Calculated properties

## Ga4YSr (space group I-4m2)
PBEsol results
lowest q = 0 optical phonon frequency ν_opt (minus sign if imaginary): 55.34 cm^-1

## CdCa4Ba (space group P4/mmm)
r2SCAN results
lowest q = 0 optical phonon frequency ν_opt (minus sign if imaginary): 36.96 cm^-1